DFT results

hydrogenated amorphous silicon-carbon alloy (a-SiC:H) with 42 at.% H (model composition Si$_{40}$C$_{44}$H$_{60}$), reaction Si-Si + H2S → Si-SH + H-Si of one molecule with one Si-Si bond, one representative reaction site, Si(a)–Si(b) = 2.39 Å, attacked Si(a) bonded to 1 H, 2 C, 1 Si, leaving Si(b) bonded to 2 C, 2 Si, ∠Si(a)–Si(b)–X = 95°, 115°, 130°
functional: r2SCAN on r2SCAN+rVV10 geometries
remark: the same calculation in r2SCAN+rVV10 missed its lab check on reaction energies; the glass is a bond-switching model
ΔE$_{rxn}$ (vs. free molecule + empty glass, negative = favourable): 1.59 eV